A (111) slab of Bi2CoMnO6 (C2/c) was studied in r2SCAN+U, where its adsorption energy of CO on a metal or metalloid ion equals -0.65 eV. Bi4As3S (Pm) was studied in r2SCAN+rVV10, where its net moment equals 0.00 μB/atom. A (110) slab of AgCdGaTe3 (C2221) was studied in r2SCAN+rVV10, where its surface energy equals 0.36 J/m2. A S interstitial defect in Ni2Si3 (P63/mmc) was studied in r2SCAN (remark: with one Si atom pushed out of its site, with the framework broken), where its binding energy of one added S atom equals -1.54 eV.